According to PBEsol ΔSCF on r²SCAN+rVV10 geometries, a surface Ir atom (bonded to 9 Ir, and to F of the adsorbate; 1.2 Å below the adsorbate-free surface's top heavy atom) beside intact adsorbed ClF3 on p(2×2)-O/Ir(111) (0.25 ML, fcc hollow) (coverage 0.98 × 10¹⁴ cm⁻²) (remark: its lab check passed, but had no case like this; partly dissociated, with a bond stretched by over 18%; at best metastable, as a reacted form is lower) has an Ir 4f7/2 core-electron binding energy (CEBE) from E_F on a scale anchored to one measured line of 60.61 eV and a XPS chemical shift of Ir 4f7/2 from the substrate component of -0.20 eV.